DFT results

We ran PBEsol on tetragonal Al3PAs2 in I-4m2 (remark: without LO-TO splitting) and found that its top optical phonon is 423 cm-1.